Mo3 Se8 W1 (P-6m2) by WC -> calculated VBM–CBM gap 0.82 eV
Au1 Cu6 (R-3m) by LDA -> average DOS within approximately ±0.2 eV of the Fermi level 0.296 states/eV per atom
Cr1 O6 S1 (I4/mmm), at 7.5 GPa by PBEsol -> lattice parameter a 4.789 Å, unit-cell edge length c 13.58 Å, mass per unit volume 3.841 g/cc, average nearest-neighbour interatomic distance 1.620 Å
InScZnO4 (R3m) by LDA -> calculated VBM–CBM gap 1.82 eV